Crystal & Space group & Theory & Remark & Result \\
\hline
rhombohedral FeNi$_{2}$Al$_{4}$ & R$\bar{3}$m & DFT-r2SCAN & - & elastic constant (C11) 260 GPa; elastic constant (C12) 87.1 GPa; elastic constant (C13) 69.0 GPa; elastic constant (C33) 277 GPa; elastic constant (C44) 91.3 GPa; elastic constant (C14) -4.8 GPa \\
trigonal Ba$_{2}$SrAu$_{3}$ & P$\bar{3}$m1 & DFT-r2SCAN & - & unscreened plasma energy of free electrons 4.03 eV; least unscreened plasma energy over polarisations 3.90 eV; lowest plasmon 9.20 eV; plasmonic quality −ε1/ε2 at 633 nm 0.45; sunlight absorbed by an opaque piece 44 %; daylight through a 10 nm film 58 % \\
monoclinic Na$_{2}$Hf$_{2}$ZrS$_{6}$ & C2/m & DFT-r2SCAN & - & states at Fermi level with spin-orbit coupling 0.34 per eV per atom; cohesive energy with spin-orbit coupling 5.16 eV/atom \\
AlAs3O9 & Cc & DFT-r2SCAN & - & electron density of states mass 0.53 m_e; effective density of conduction states at 300 K 9.7e+18 per cm³; distance to the next conduction band 1.38 eV; hole mass 6.6 m_e; hole density of states mass 15 m_e; effective density of valence states at 300 K 1.5e+21 per cm³ \\
monoclinic PdCu$_{3}$Au & C2/c & DFT-r2SCAN & metallic, and in good metals electrons carry most of the heat & bulk over shear modulus 3.71; longitudinal sound speed 4.29 km/s; transverse sound speed 1.91 km/s; mean sound speed 2.16 km/s; Debye temperature 270 K; minimum lattice thermal conductivity 0.80 W/(m K) \\
ekanite (Ca$_{2}$ThSi$_{8}$O$_{20}$) & - & DFT-HSE06 & - & calculated band gap 6.79 eV \\
GaMo4Se8 & Imm2 & DFT-HSE06 & - & calculated least direct gap 0.90 eV \\
Ra3In2MoO9 & P-3m1 & DFT-r2SCAN & - & quadrupole coupling size (Mo) 1.08 MHz; highest NQR line (Mo) 0.324 MHz \\
triclinic Li$_{8}$CoO$_{5}$F & P1 & r2SCAN+U & - & hole mass (at 3° from a) 9.7 m_e; hole mass (at 3° from the normal to the ac plane) 15 m_e \\
cubic Pd$_{3}$CrSe$_{4}$ & P$\bar{4}$3m & DFT-HSE06 & - & sizes of the largest moments within atomic spheres (Cr) 2.17 μB; sizes of the largest moments within atomic spheres (Se) 0.22 μB \\
Pd5Cu2Au & Immm & DFT-r2SCAN & - & colour CIELAB (L*) 84; colour CIELAB (a*) -1; colour CIELAB (b*) 4; colour CIELAB (C*) 4 \\
La2PdCu3Al4 & P-4m2 & DFT-r2SCAN & - & states at the Fermi level per eV per atom of its element (La 5d) 1.29; states at the Fermi level per eV per atom of its element (La 4f) 0.081; states at the Fermi level per eV per atom of its element (Pd 4d) 0.27; states at the Fermi level per eV per atom of its element (Cu 3d) 0.14; states at the Fermi level per eV per atom of its element (Al 3p) 0.71 \\
hexagonal HoNiSn & P$\bar{6}$2m & DFT-r2SCAN & - & electrons per atom (filled shells, Sn 5p) 3.0; band centre from the Fermi level (filled shells, Sn 5p) -2.98 eV \\
C13H11ClN2O7 & P-1 & r2SCAN+rVV10 & - & hole mass (at 8° from b) 20 m_e \\
hexagonal Mg$_{3}$Ir$_{3}$CuGa$_{2}$ & P$\bar{6}$2m & DFT-r2SCAN & - & plasma frequency 5.06 eV; rms Fermi velocity 7.39 ×10⁵ m/s; resistivity times mean free path 15.0 ×10⁻¹⁶ Ω m²; lowest plasma frequency 4.72 eV; highest plasma frequency 5.22 eV; resistivity times mean free path along best axis 14.0 ×10⁻¹⁶ Ω m² \\
Ca3ZnIn3Ge2 & P-62m & DFT-r2SCAN & - & resistivity times mean free path along worst axis 27.5 ×10⁻¹⁶ Ω m² \\